{"compound": "Ir-Au-Zn compound Ir2AuZn4", "space_group": "Cmmm, #65", "system": "neutral Au-site vacancy (V_Au), simulation box of 28 atoms", "method": "r²SCAN+D3(BJ)-ATM+SOC", "average DOS within approximately ±0.4 eV of the Fermi level [states/eV per atom]": 0.323}
{"compound": "NbMo3Se7Te", "space_group": "P1", "method": "rVV10", "average DOS within approximately ±0.4 eV of the Fermi level [states/eV per atom]": 0.414}
{"compound": "La-Rh-Co-Pt compound La6Rh2CoPt", "space_group": "R3, #146", "system": "Ag on the Rh site (Ag_Rh) (next to 1 Co and 6 La), 1 out of 8", "method": "optB88-vdW", "average DOS within approximately ±0.4 eV of the Fermi level [states/eV per atom]": 0.763}
{"compound": "Sc-Ir-Ag compound Sc4Ir3Ag", "space_group": "P4/mmm, #123", "system": "neutral Ag-site vacancy (V_Ag), simulation box of 32 atoms", "method": "DFT (LDA)", "remark": "doubtful", "average DOS within approximately ±0.4 eV of the Fermi level [states/eV per atom]": 0.536}
{"compound": "Ta-Ti-Fe compound TaTi5Fe2", "space_group": "P-4m2, #115", "method": "AM05", "average DOS within approximately ±0.4 eV of the Fermi level [states/eV per atom]": 1.443}
{"compound": "Ta-Ru compound TaRu5", "space_group": "C2/c, #15", "system": "neutral Ru-on-Ta antisite (Ru_Ta), simulation box of 36 atoms", "method": "vdW-DF3-opt1", "average DOS within approximately ±0.4 eV of the Fermi level [states/eV per atom]": 1.014}
{"compound": "Zr-Cu-Al compound ZrCu4Al", "space_group": "F-43m, #216", "system": "Cd on the Al site (Cd_Al), 25% Cd doping", "method": "DFT-r2SCAN", "average DOS within approximately ±0.4 eV of the Fermi level [states/eV per atom]": 0.443}
{"compound": "TaHfSSe3", "space_group": "P3m1, #156", "system": "neutral S interstitial (S_i), simulation box of 24 atoms", "method": "r²SCAN+D3(BJ)", "remark": "doubtful: the average over energy may be far from the value at the Fermi level itself, and can even change the other way", "average DOS within approximately ±0.4 eV of the Fermi level [states/eV per atom]": 0.222}
{"compound": "Hf3TiNbN5", "space_group": "R3m", "system": "neutral Hf-on-Nb antisite, 40-atom cell", "method": "r²SCAN+D3(BJ)", "average DOS within approximately ±0.4 eV of the Fermi level [states/eV per atom]": 0.326}
{"compound": "Rh5Mg2B2Ge", "space_group": "P4/mbm, #127", "method": "optB88-vdW", "average DOS within approximately ±0.4 eV of the Fermi level [states/eV per atom]": 0.238}
{"compound": "K2OsRuO6 (potassium osmium ruthenium oxide)", "space_group": "R-3m, #166", "method": "DFT-r2SCAN", "remark": "doubtful", "average DOS within approximately ±0.4 eV of the Fermi level [states/eV per atom]": 0.283, "maximum atom-resolved spin moment [μB]": 1.306}
{"compound": "A15 Mo3Ge", "space_group": "Pm-3n", "method": "DFT-PBEsol", "average DOS within approximately ±0.4 eV of the Fermi level [states/eV per atom]": 0.505}